Simulation summary

| Compound | Functional | Remark | Schottky barrier to the conduction band [eV] | Schottky barrier to the valence band [eV] |
|---|---|---|---|---|
| Ir(111)/LiH(100) interface | r2SCAN+rVV10 with HSE06 band edges | this method failed a lab check: a barrier's change between two metals on one substrate | 0.420 | 3.54 |